Simulation summary

an O vacancy near the interface of monoclinic HfO2(001) on amorphous SiO2, 1.5 Å into the monoclinic HfO2 from interface 1 by r2SCAN (remark: one site in one model; the defect moves or rebonds away from this site; its rebonding leaves an atom further out short of a bond; the same calculation in HSE06 missed its lab check) → transition level above valence band of monoclinic HfO2 (+2/0) 3.21 eV